Simulation summary

Q: What does PET-OMAD-S+D3(BJ) (machine-learned potential) give for Sr6Ru2ZnO12 (C2/m) (-1.2% biaxial strain parallel to (001))?
A: The E_strained − E_unstrained is 3.009 meV per atom and the mean biaxial stress (tension positive) is -3.150 GPa.

Task: estimate the PBE0@PBE result for a 2D sheet of AlSe (aluminum monoselenide) (constrained to the GaSe lattice).
Answer: electron affinity (EA) 3.28 eV

Q: What does r²SCAN give for NaNCO (R3m)?
A: The calculated smallest direct gap is 5.162 eV.

Q: What does r²SCAN give for BP (boron phosphide) (F-43m) (constrained to the BAs lattice)?
A: The static relative permittivity is 9.0.
Measurements on unstrained BP (cubic, F-43m) find a static permittivity of 11 (298 K).

Q: What does BLYP give for W2V2Se3Te5 (P3m1)?
A: The total magnetic moment per atom is 0.14 μ_B/atom.

Task: estimate the PW91 result for Hf2Zr2CN2 (R3m) (under biaxial strain of +1.5% in the (0001) plane, other dimensions fixed).
Answer: DOS near EF (about ±0.2 eV) 0.446 states/eV per atom

Q: What does GGA-PBE give for Ta2TiSi6 (C222)?
A: The cell parameter a is 4.768 Å, the lattice constant b is 8.286 Å, the c-axis length is 6.603 Å, the theoretical density is 7.361 g/cm^3 and the mean nearest-neighbour distance is 2.574 Å.

Task: estimate the rev-vdW-DF2 result for TaW2MoS8 (Pmm2) (constrained to the TaW2MoSe8 lattice).
Answer: DOS near EF (about ±0.4 eV) 0.269 states/eV per atom

Q: What does GGA-PBE give for ordered TiGe0.5Si1.5 (C222) (+1.2% strain applied along the [001] axis)?
A: The largest Ge–ligand distance in the first coordination shell is 2.865 Å and the average Poisson strain is -0.087 %.

Q: What does LDA give for FeCoB2 (I-4m2)?
A: The formation energy from the elements is -0.51 eV/atom.

Task: estimate the PET-OMat-S (machine-learned potential) result for CoCuAl2 (P4/mmm).
Answer: formation energy from the elements -0.41 eV/atom

Q: What does RPBE give for Pb2ZrTiO6 (PZT 50/50) (Pmm2) (remark: doubtful)?
A: The electron effective mass is 1.06 m0.

Task: estimate the MS2 result for Li2TaNbO6 (I4mm) (-0.75% biaxial strain parallel to (001)).
Answer: E_strained − E_unstrained 1.352 meV per atom and mean biaxial stress (tension positive) -2.113 GPa

Task: estimate the PET-OMAD-S (machine-learned potential) result for Bi3Sb (R3m) (+0.5% biaxial strain parallel to (0001)).
Answer: softest optical mode frequency at q = 0 (negative if unstable) 48.65 1/cm

Q: What does GGA-PBE give for Hf2Ti3Mo3N8 (Pm)?
A: The V/N is 10.5 Å3/atom.

Task: estimate the PET-OMat-S (machine-learned potential) result for In3Ga4AlAs8 (Pm) (+1% biaxial strain parallel to (001)).
Answer: E_strained − E_unstrained 1.721 meV per atom and mean biaxial stress (tension positive) 1.082 GPa